First-principles data

## Y2Si2O7 (100) [P21/c]
r2SCAN results
surface energy σ: 1.1 J m⁻²

## BiMg2O2(AsO4) [Cmcm], (130) face
r2SCAN results
remark: may be polar
surface energy σ: 1.1 J m⁻²

## Ti3Al [P63/mmc], (10-10) surface
r2SCAN results
surface energy σ: 2.2 J m⁻²

## Mg3Rh2Cd3 [R3m], (0001) surface
r2SCAN results
surface energy σ: 1.0 J m⁻²

## La17YSc6O36 (01-1) [P1]
r2SCAN results
remark: may be polar
surface energy σ: 1.1 J m⁻²

## Th6Mn23-type Y6Fe23 (110)
r2SCAN results
surface energy σ: 1.9 J m⁻²

## NaBeAs (11-24) [P63/mmc]
r²SCAN+rVV10 results
surface energy σ: 0.9 J m⁻²

## Nb4C3 (0001) [R-3m]
r2SCAN results
surface energy σ: 2.3 J m⁻²

## ScFe4Al8 (211) [I4/mmm]
r2SCAN results
surface energy σ: 2.0 J m⁻²

## Sr3Ga2O6 (013) [P21/c]
r2SCAN results
surface energy σ: 0.9 J m⁻²

## alumotantite (AlTaO4), (010) face
r2SCAN results
surface energy σ: 1.4 J m⁻²

## Ca3MgSe4 (100) [Cmmm]
r²SCAN+rVV10 results
surface energy σ: 0.5 J m⁻²

## Mg4Te3S [Pmn21], (210) surface
r²SCAN+rVV10 results
surface energy σ: 0.5 J m⁻²

## Sn5Te7 (20-3) [C2/m]
PBEsol results
surface energy σ: 0.2 J m⁻²

## SrZrF6 (111) [Cmme]
r2SCAN results
surface energy σ: 0.6 J m⁻²

## Mg4AuHg3 (103) [P4/mmm]
r2SCAN results
surface energy σ: 0.7 J m⁻²